* SrV₄O₁₀ (space group P1̄, triclinic): r²SCAN+U energy given off in reacting with ice 0.00 eV per molecule